PET-OMAD-S+D3(BJ) (machine-learned potential) gives a Te_S center in MoSSe in P-6m2 (substitution level 1/8) a substitutional energy of 1.33 eV. DFT (PBE) gives NaLiTaNbO6 in C2 (remark: doubtful) an electron effective mass of 3.21 m_e. DFT (PBE) predicts that the (11-20) surface of WAlN2 in P3m1 (4.5 Å film) has a surface energy γ of 1.51 J/m2. Measurements on GaSe (phase not stated) find an ionisation energy of 5.4 eV. r2SCAN+D3(BJ) gives a 2D sheet of beta-gallium selenide (number of layers: 3) a valence band maximum below the vacuum level of 5.57 eV. PBE+D3(BJ) gives In3GaSe2S2 in P3m1 a single-crystal elastic constant C13 of 12.47 GPa, a single-crystal elastic constant C33 of 40.01 GPa, a single-crystal elastic constant C44 of 9.42 GPa and a Poisson's ratio from the Hill-averaged bulk and shear moduli of 0.269. PET-OMat-S (machine-learned potential) predicts that a Sn_Al center (next to 2 As and 2 P) in Al3P2As in Imm2 (substitution level 1/15) has a substitutional energy of 1.36 eV. DFT (PBEsol) gives a neutral v_W center in hexagonal tungsten mononitride in P-6m2 (supercell of 36 atoms) an average outward relaxation of the first-neighbor shell around the defect of 0.043 Å and a largest host-atom relaxation distance of 0.142 Å. DFT (PBE) predicts that an Al_Ge center in CaGaGe in P6_3/mmc (substitution level 1/12) has an average DOS within approximately ±0.4 eV of the Fermi level of 0.201 states/eV per atom. vdW-DF2 predicts that a neutral Hf_Mg center (6-fold site) in Mg4HfZrO8 in C2/m (28-atom cell, chemical potentials of the pure elements) (remark: doubtful: it includes the strain energy of another functional's geometry) has an E_f of 2.21 eV. Measurements on CdO (Fm-3m) find an optical gap of 2.1 eV (mostly optical data, may exceed electronic gap). hybrid DFT (HSE06) gives zinc-blende cadmium oxide a calculated E_g of 1.00 eV. optB88-vdW predicts that a neutral v_N center (next to 6 Zr) in Hf2Zr2CN3 in R-3m (supercell of 32 atoms) has an average DOS within approximately ±0.4 eV of the Fermi level of 0.280 states/eV per atom. DFT (PBE) predicts that a Li2TaNbO6(11-20) slab in R-3 (d_slab = 5.2 Å) has an E_vac − E_CBM of 3.56 eV. PBE+D4 predicts that Au4Ag in R-3m has an average DOS within approximately ±0.2 eV of the Fermi level of 0.285 states/eV per atom. PBE+D3(BJ) gives a neutral Ta_i center in TaMoSe4 in P-6m2 (supercell of 24 atoms) an average DOS within approximately ±0.4 eV of the Fermi level of 0.287 states/eV per atom. DFT-LDA gives a MgAl2Si2(11-20) slab in P-3m1 (d_slab = 4.1 Å) an E_vac − E_CBM of 4.42 eV. DFT (PBE) gives an In3PAsSb(11-20) slab in P3m1 (d_slab = 4.4 Å) an avg. NN distance r_NN of 2.616 Å, a slab thickness between the outermost nuclei of 3.228 Å and a closest atom–atom distance of 2.519 Å. DFT (PBE) predicts that a PbCd4Se5(1 0 0) slab in Imm2 (d_slab = 8.9 Å) has an E_vac − E_CBM of 3.88 eV. SevenNet-0 (machine-learned potential) predicts that a LaCu2(11-20) slab in P6/mmm (d_slab = 8.6 Å) has a surface energy γ of 0.98 J/m2. DFT-LDA gives niccolite (nickel arsenide) an average DOS within approximately ±0.2 eV of the Fermi level of 0.557 states/eV per atom and a mean magnitude of the group velocity on the Fermi surface of 5.877 10⁵ m/s. DFT-LDA gives a 2D sheet of ZrSnS4 in P2/m (number of layers: 2) (remark: doubtful: the gap is so narrow that the bands may be crossed or inverted) a calculated minimum vertical band gap of 0.731 eV. DFT (PBE) gives Hf2ZrW3N6 in P-6 a calculated E_g of 0.00 eV. DFT-LDA gives rock-salt niobium carbide in Fm-3m an average DOS within approximately ±0.2 eV of the Fermi level of 0.371 states/eV per atom and a mean magnitude of the group velocity on the Fermi surface of 8.029 10⁵ m/s. DFT (PBEsol) predicts that LaYB6C6 in R3m has an average DOS within approximately ±0.4 eV of the Fermi level of 0.198 states/eV per atom. DFT-LDA gives PbCdTe2 in R-3m a volume per atom of 29.2 Å^3/atom. DFT (PBEsol) gives a Nb2CN(11-20) slab in R-3m (d_slab = 4.7 Å) a vacuum work function of 4.08 eV. LAK predicts that Re3Al in Cmcm has an average DOS within approximately ±0.4 eV of the Fermi level of 0.607 states/eV per atom. DFT (r2SCAN) predicts that a Sb_Ge center (site 2 of 2) in Ge5HfN8 in I-4 (substitution level 1/10) has a lattice parameter along the a axis of 7.048 Å, a c-axis lattice parameter of 6.953 Å, a doped-site bond distance d_avg, averaged over the 4 nearest neighbours of 2.133 Å and a ΔV/V (per-atom volumes) of 3.001 %. PBE+rVV10L predicts that an YIn2N3(0 1 0) slab in Immm (d_slab = 9.6 Å) has an E_vac − E_CBM of 3.63 eV. Measurements on SiO2 (amorphous) find a mean surface energy of 0.27 J/m² (surface enthalpy). DFT (r2SCAN) gives the (010) surface of SiO2 in Cc (8.7 Å film) a surface energy γ of 1.95 J/m2. DFT (PBEsol) gives a neutral v_O center (3-fold site) in Zn2HfSnO6 in R3 (supercell of 40 atoms) a calculated largest eigenvalue gap in the neighborhood of the Fermi level of 2.091 eV and a calculated HOMO-LUMO gap of 2.091 eV. DFT (PBEsol) predicts that the (001) surface of MgHg2 in I4/mmm (8.8 Å film) has a vacuum work function of 4.19 eV. rSCAN predicts that the (11-20) surface of NaBiF4 in R-3m (8.0 Å film) (remark: doubtful: it includes the strain energy of another functional's geometry) has a surface energy γ of 0.26 J/m2.